Computed values

When rhombohedral Sb (R-3m) (-0.5% uniaxial strain along [1-100]) is calculated with PBEsol, the orientationally averaged unscreened plasma frequency is 2.389 eV, the direction-averaged ρλ is 82.06 10⁻¹⁶ Ω m², the strain energy is 0.148 meV per atom and the axial stress under uniaxial loading (tensile positive) is -0.305 GPa.